DFT results

Mn2O3 (Pbca) was studied in LDA, where its net spin moment equals 0.20 μ_B/atom.